Calculated properties

reaction Ti(CH3CH(CH3)O)2* → Ti(CH3CH(CH3)O)(CH3C(CH3)O)* + H* on Si-terminated C49-TiSi2(021) (axes a < c < b) by optB88-vdW//rev-vdW-DF2 (remark: the same calculation in rev-vdW-DF2 missed its lab check; the surface itself rearranges; the barrier may be too low, as DFT didn't follow the whole path; the saddle is mainly another motion than the bond's breaking) => forward activation barrier from the adsorbed reactant 1.26 eV
the reaction Mo(N(CH3)2)3* → Mo(N(CH3)2)2* + N(CH3)2* on Mo(111) by RPBE//rev-vdW-DF2 (remark: the top lies below the separated reactants or products) => forward activation barrier from the adsorbed reactant -0.01 eV
Ti(NH3)F(ads) → Ti(NH2)F(ads) + H(ads) on TiN(100) with mixed N/Ti termination by r2SCAN+rVV10//rev-vdW-DF2 (remark: the same calculation in rev-vdW-DF2 missed its lab check) => forward activation barrier from the adsorbed reactant 0.41 eV
surface reaction MoOBr4(ads) → MoOBr3(ads) + Br(ads) on the Mo/N-terminated (001) plane of β-Mo2N by rev-vdW-DF2 (remark: this method missed its lab check) => forward activation barrier from the adsorbed reactant 0.02 eV, TS energy vs. gas-phase reactant -6.44 eV
Rh(CO)4(a) → Rh(CO)3(a) + CO(a) on oxygen-precovered rhodium (111) at 4.0 O nm⁻², supercell area of 1.01 nm² by rev-vdW-DF2 (remark: this method missed its lab check on clean surfaces' barriers; a ligand is bound by another atom than usual; the layer rearranges into a higher form than its reference, and a lower one may exist; the search may have missed a lower arrangement of the layer) => forward activation barrier from the adsorbed reactant 0.15 eV
reaction Co(iPr-amd)2* → Co(iPr-amd)* + iPr-amd* on Si-terminated CoSi2(111), iPr-amd: N,N'-diisopropylacetamidinate by r2SCAN+rVV10//rev-vdW-DF2 (remark: the same calculation in rev-vdW-DF2 missed its lab check; may be bound too weakly, as this method favours another spin; the barrier may be far too high, as the path may not begin at the reactant's lowest pose; DFT didn't follow the whole path) => forward activation barrier from the adsorbed reactant 1.47 eV, TS energy vs. gas-phase reactant -1.26 eV
the reaction SiH4* → SiH3* + H* on Co/Si-terminated CoSi(100) by optB88-vdW//rev-vdW-DF2 (remark: the same calculation in rev-vdW-DF2 missed its lab check; the saddle has no imaginary mode on a rigid slab; it probably has a faster way to split; the saddle is mainly another motion than the bond's breaking) => forward activation barrier from the adsorbed reactant 0.07 eV, TS energy vs. gas-phase reactant -0.89 eV
SiH3Cl* → SiH2Cl* + H* on Cu(111) by rev-vdW-DF2 (remark: this method missed its lab check) => forward activation barrier from the adsorbed reactant 0.03 eV, TS energy vs. gas-phase reactant -0.36 eV
surface decomposition of CH3NH2* to CH2NH2* + H* on the Al termination of Al3Ta(110) by optB88-vdW//rev-vdW-DF2 (remark: the same calculation in rev-vdW-DF2 missed its lab check) => forward activation barrier from the adsorbed reactant 1.67 eV, TS energy vs. gas-phase reactant 0.57 eV
surface decomposition of CH3C(CH2)(CH3)N* to CH3C(CH2)CH3* + N* on the Si termination of TaSi2(10-12) by rev-vdW-DF2 (remark: this method missed its lab check; the surface itself rearranges; the barrier may be far too high, as the path may not begin at the reactant's lowest pose) => forward activation barrier from the adsorbed reactant 0.80 eV
reaction cyclo[CH(CH(CH3)2)CH2CH2CH(CH3)CH2CH2]* → cyclo[C(CH(CH3)2)CH2CH2CH(CH3)CH2CH2]* + H* on Ru(10-11) by r2SCAN+rVV10//rev-vdW-DF2 (remark: the same calculation in rev-vdW-DF2 missed its lab check; a lower path, on which other bonds change too, may exist) => forward activation barrier from the adsorbed reactant 1.27 eV, TS energy vs. gas-phase reactant -0.26 eV
the reaction C2H2* → 2 CH* on Ir(111) precovered with 15.5 Zn per nm², 1.03 nm² cell by optB88-vdW//rev-vdW-DF2 (remark: the same calculation in rev-vdW-DF2 missed its lab check on clean surfaces' barriers; the saddle has no imaginary mode on a rigid slab) => forward activation barrier from the adsorbed reactant 2.19 eV, activation barrier for the back reaction starting from separately adsorbed products 0.39 eV, TS energy vs. gas-phase reactant 1.47 eV